{"formula": "Zr3Te", "sg": "P4/mmm", "case": "(110) surface, 7.8 Å film", "xc": "r2SCAN+D3(BJ)-ATM", "surface energy [J/m2]": 1.53}
{"formula": "CrP", "sg": "I41md", "case": "(100) surface, 7.5 Å film", "xc": "LDA", "remark": "doubtful: it includes the strain energy of another functional's geometry", "surface energy [J/m2]": 3.03}
{"formula": "tetragonal yttrium zirconium antimonide (Y2ZrSb3)", "sg": "I4/mmm", "case": "(001)-oriented surface, film 9.0 angstroms in thickness", "xc": "PBEsol", "surface energy [J/m2]": 0.64}
{"formula": "tetragonal Ti-Ir-Ga compound Ti5IrGa2", "sg": "I4/mmm", "case": "(100)-oriented surface, film 9.0 angstroms in thickness", "xc": "r2SCAN", "surface energy [J/m2]": 1.92}
{"formula": "Sr2PtNiO6", "sg": "R-3", "case": "(11-20) surface, 11.1 Å film", "xc": "HSEsol", "remark": "doubtful: it includes the strain energy of another functional's geometry", "surface energy [J/m2]": 1.20}
{"formula": "tetragonal zirconium orthogermanate", "sg": "I41/amd", "case": "(110)-oriented surface, film 9.5 angstroms in thickness", "xc": "SevenNet-l3i5+D3(BJ) (machine-learned potential)", "surface energy [J/m2]": 1.35}
{"formula": "tetragonal calcium lanthanum copper oxide (CaLa2Cu2O6)", "sg": "I4/mmm", "case": "(101)-oriented surface, film 3.7 angstroms in thickness", "xc": "MACE-MPA-0 (machine-learned potential)", "surface energy [J/m2]": 0.66}
{"formula": "tetragonal Nb-Ga compound NbGa", "sg": "I41/amd", "case": "(001)-oriented surface, film 14.8 angstroms in thickness", "xc": "LDA", "remark": "doubtful: it includes the strain energy of another functional's geometry", "surface energy [J/m2]": 2.42}
{"formula": "tetragonal Ru-Au-Al compound Ru2AuAl3", "sg": "P4/mmm", "case": "(110)-oriented surface, film 6.5 angstroms in thickness", "xc": "SevenNet-0 (machine-learned potential)", "surface energy [J/m2]": 1.47}
{"formula": "CdZn4Te5", "sg": "I-4", "case": "(100) surface, 14.6 Å film", "xc": "WC", "remark": "doubtful: it includes the strain energy of another functional's geometry", "surface energy [J/m2]": 0.66}
{"formula": "monoclinic Sc-Pd-Ga compound ScPd6Ga2", "sg": "C2/m", "case": "(010)-oriented surface, film 9.0 angstroms in thickness", "xc": "rev-vdW-DF2", "remark": "doubtful: it includes the strain energy of another functional's geometry", "surface energy [J/m2]": 1.33}
{"formula": "RbHS", "sg": "P21/m", "case": "(010) surface, 10.1 Å film", "xc": "HSE12s", "remark": "doubtful: it includes the strain energy of another functional's geometry", "surface energy [J/m2]": 0.19}